Calculated properties

Calculations on B2 LuHg with DFT (r2SCAN) yield a density of states at the Fermi level of 0.52 per eV per atom.
Calculations on ScTa2Al4 (I4/mmm) with DFT (r2SCAN) yield a density of states at the Fermi level of 0.35 per eV per atom.